Calculated properties

compound & symmetry & method & remark & ⟨vF⟩ [10⁵ m/s] \\
\hline
hexagonal AlAg3 & P-6m2 & r2SCAN-L & doubtful & 11.38 \\